First-principles data

[optB88-vdW] CCrN2Ti2(010) slab in No. 71, slab thickness = 8.3 Å: N(E) within ~0.2 eV of EF = 0.368 states/eV per atom, spin polarisation near the Fermi level = 27.25 %, largest single-site spin moment (m_max) = 2.545 μ_B
[r²SCAN] CGeSi2(010) slab in No. 12, slab thickness = 8.8 Å: N(E) within ~0.2 eV of EF = 0.268 states/eV per atom
[GGA-PBEsol] CaGePdZn2(100) slab in No. 44, slab thickness = 4.1 Å (remark: doubtful): N(E) within ~0.2 eV of EF = 0.591 states/eV per atom
[OFR2] InIr2W in No. 123: N(E) within ~0.2 eV of EF = 0.445 states/eV per atom, mean magnitude of the group velocity on the Fermi surface = 6.886 10⁵ m/s